1. bond-switch-generated a-SiO₂ of normal density, reaction Si-O + HF → Si-F + H-O of one molecule with one Si-O bond, local geometry of one site selected for a low transition state: Si–O 1.62 Å, Si–O–Si 122°, 4 O nearest neighbours at the attacked Si, 2 Si at the leaving O: rev-vdW-DF2 on r²SCAN+rVV10 geometries (remark: barely checked against measurements; the glass is a bond-switching model; probably about 0.2 eV too low, to judge by coupled cluster on molecules; the attacked bond doesn't fully break) energy of the activated complex relative to the free gas and the bare glass 0.19 eV, E_act with respect to the molecule's most favorable state next to the bond 0.57 eV
2. amorphous Si3N4 with 4.3 NH2 and 4.3 NH per nm², reaction [CHO2]* + Ru(EtCp)2 → EtCp* + [CHO2]Ru(EtCp) (Ru(EtCp)2 = bis(ethylcyclopentadienyl)ruthenium) at a full inhibitor layer of HCOOH (bound by HCOOH + NH2* → CHO2* + NH3; 4.3 per nm²), less one molecule per cell,, 1.16 nm² cell: optB88-vdW//r²SCAN+rVV10 (remark: not checked against measurements; a higher saddle may lie on the way; from a constrained structure, not a true saddle; its edge-sharing tetrahedra may be unusually reactive; one patch of a glass that a learned potential made; the slab has a lower form) ETS relative to the separated reactants 2.89 eV